Computed values

With rev-vdW-DF2, we obtain for Al(CH3)_ads + H_ads → Al_ads + CH4_ads on the (10-11) surface of ruthenium (remark: a lower path, on which other bonds change too, may exist) a Al-C distance in the transition state (breaking bond) of 2.16 Å, a C-H distance in the transition state (forming bond) of 1.48 Å, a magnitude of the transition state's imaginary frequency (rigid slab) of 1364 cm-1, a net Bader charge on the adsorbate in the transition state of 1.24 e and a zero-point correction to the forward barrier of -0.04 eV. With PBE0-D3(BJ)/SMD//B3LYP-D4, we obtain for the aqueous cleavage of the Si-Si bond of SiF-Si at a corner of a ten-atom cage cut from silicon and capped with H, as on a (111) face (a cluster model of silicon) by HF2⁻ (3 further explicit waters, etchant at 1 mol/L, associative path) (remark: this method missed its lab check; the change with temperature is unreliable) a log10 of the Eyring rate per bond in s⁻¹ (80 °C, 1 mol/L of etchant) of -1.9. Calculations on the gas-phase ion-pair formation e⁻ + SiCpF → SiCp⁺ + F⁻ + e⁻ with r²SCAN-D4//ωB97X-D3(BJ) (remark: not checked against measurements) yield a thermochemical threshold energy at 0 K of 8.01 eV. Calculations on one HCl molecule in organosilicate glass (SiCOH) with CH2 as a quarter of its bridges (modelled as Si32C16O48H32) (at one cell's bottleneck, in a ring of 9 Si, 3 C and 6 O atoms, centred 2.11 Å from the nearest atom of the undisturbed glass, closest contact H to O 1.87 Å) with rev-vdW-DF2 on r²SCAN+rVV10 geometries (remark: not checked against measurements; the glass is a bond-switching model; the top is approximate, as no saddle converged) yield a barrier to permeation (highest point of the easiest path through the glass, relative to the free gas) of 0.80 eV and a barrier to diffusion (highest point of the easiest path through the glass, relative to the lowest site) of 1.24 eV. Calculations on the H interstitial in wurtzite zinc oxide (P6_3mc, #186) (charge state +1, free-carrier scattering neglected, defect concentration 1 × 10²⁰ cm⁻³, directionally averaged) with HSE06 (partly with r²SCAN force constants) + T-matrix and Boltzmann transport (remark: the same calculation in r2SCAN missed its lab check on dopants that give free carriers; the defect's scattering is probably a little low; rough, as an atom is too loosely held to be harmonic) yield a lattice thermal conductivity at 300 K (free paths limited by boundaries to 20 nm) of 8.88 W/(m K), a lattice thermal conductivity at 300 K (free paths limited by boundaries to 100 nm) of 15.2 W/(m K) and a lattice thermal conductivity at 300 K (free paths limited by boundaries to 1000 nm) of 22.4 W/(m K). With DD-PBE0 on HSE06 geometries, we obtain for a defect pair of Sn on a lattice site and the C interstitial in diamond cubic silicon (charge +1, spin 1/2, about Cs symmetry, nucleus: Sn with 4 Si at 2.55 to 2.70 Å, part of the defect, 3.88 Å from the atom with the most spin) (remark: sensitive to the k-mesh) a net spin on the atom (in its Voronoi cell) of 0.000 electrons. With r²SCAN+rVV10, we obtain for fluorinated α-Al2O3(0001) (15.3 bridging F nm⁻²) after exchange of 2.9 O nm⁻² for 2 F apiece (1.37 nm² supercell) (remark: a rebuilt layer, which a real surface needn't reach) a mean Bader charge before the modification (surface Al bonded to 1 F of the added atoms) of 2.60 e, a mean Bader charge after the modification (surface Al bonded to 1 F of the added atoms) of 2.61 e, a mean length of the intact back bonds to F, O before the modification (surface Al bonded to 1 F of the added atoms) of 1.894 Å and a mean length of the intact back bonds to F, O after the modification (surface Al bonded to 1 F of the added atoms) of 1.884 Å. With scalar-relativistic Hartree-Fock, we obtain for an isolated pair of neutral Se and Kr atoms (lowest electronic state found, classical scattering by the repulsive part of the potential, by centre-of-mass energy) (remark: not checked against measurements) a momentum-transfer cross section (at 100 eV) of 4.61 Å², a momentum-transfer cross section (at 300 eV) of 2.76 Å², a momentum-transfer cross section (at 1000 eV) of 1.46 Å² and a momentum-transfer cross section (at 3000 eV) of 0.764 Å². Calculations on the gas-phase oxidative addition IrCp(CO) + NH3 → IrH(NH2)Cp(CO) with PW6B95-D3(BJ) on a saddle from the learned potential OrbMol-v2 (remark: not checked against measurements; DFT didn't confirm this saddle; strong spin-orbit coupling is left out) yield a transition-state electronic energy relative to the separated reactants (triplet path) of 152.2 kJ/mol. Calculations on an O atom (bonded to 2 In and 1 Zn at 1.97 to 2.14 Å) in a-InGaZnO4 cooled at a rate of 3 × 10¹² K/s (sample 7, generated by quenching, no defect introduced) with r²SCAN (remark: such values missed their lab check; a learned potential made the glass; the sign means little, as η is near 1) yield a quadrupole coupling C_Q of ¹⁷O of 3.79 MHz and a field-gradient asymmetry η of 1. Calculations on the reaction [C4H9S]* + HfCl4 → Cl* + [C4H9S]HfCl3 at a full inhibitor layer of butanethiol (bound by BuSH → C4H9S* + H*; 5.1 per nm²), less one molecule per cell, on bare C54-phase TiSi2(001) (surface cell area 1.57 nm²) with optB88-vdW//r²SCAN+rVV10 (remark: not checked against measurements; from a constrained structure, not a true saddle; the products lie above the transition state; the slab has a lower form; the top may be a constrained point on the way into the layer) yield a transition-state energy (relative to the separated reactants) of -0.07 eV. Calculations on the gas-phase dissociation SnF4(AsH3) → SnF4 + AsH3 with B2GP-PLYP-D3(BJ)//ωB97X-D3(BJ) (remark: not checked against measurements) yield a bond dissociation energy at 0 K of 0.51 eV.